| Formula | Symmetry | System | Method | Direction-averaged lattice contribution to the thermal conductivity at 300 K from Boltzmann transport theory at the r2SCAN level [W/(m·K)] | Lattice thermal conductivity along the least conductive direction at 300 K (BTE, r2SCAN) [W/(m·K)] | Lattice thermal conductivity anisotropy ratio κ$_{max}$/κ$_{min}$ at 300 K (BTE, r2SCAN) | Mean ratio of phonon line width to phonon frequency at 300 K (DFT-BTE, r2SCAN) [%] | Wave-like tunneling fraction of the lattice thermal conductivity at 300 K from the Boltzmann transport equation with r2SCAN [%] |
|---|---|---|---|---|---|---|---|---|
| Cs$_3$NaS$_2$ | P2$_1$/m | temperature: 300 | Boltzmann equation in r²SCAN+rVV10 | 0.74 | 0.56 | 1.59 | 4.74 | 19.31 |